{"compound": "Ti2NbVSi8 (titanium niobium vanadium silicide)", "space_group": "C222", "method": "PET-MAD-S 1.6 (machine-learned potential)", "average volume per atom [A^3/atom]": 14}